First-principles data

Q: What does hybrid DFT (HSE06) give for an Y–Zr defect pair (Y_Al–Zr_Al) in 2H-AlN (charge 0, spin 1/2, about Cs symmetry, nucleus: Al with 4 N at 1.84 to 1.90 Å, 5.59 Å from the atom with the most spin, mean of 2 alike) (remark: rough, as it's sensitive to the k-mesh; the isotropic part lacks core polarization)?
A: The principal ²⁷Al hyperfine value (smallest in size) is 3.71 MHz, the principal ²⁷Al hyperfine value (middle in size) is 3.79 MHz and the principal ²⁷Al hyperfine value (largest in size) is 4.49 MHz.

Task: estimate the hybrid DFT (HSE06) result for C on Al's site next to Si on Al's site in α-Al2O3 [R-3c] (charge -1, spin 1/2, about C1 symmetry, nucleus: Al with 6 O at 1.81 to 2.07 Å, 2.82 Å from the atom with the most spin) (remark: the isotropic part lacks core polarization).
Answer: principal ²⁷Al hyperfine value (smallest in size) 17.6 MHz, principal ²⁷Al hyperfine value (middle in size) 18.0 MHz and principal ²⁷Al hyperfine value (largest in size) 22.8 MHz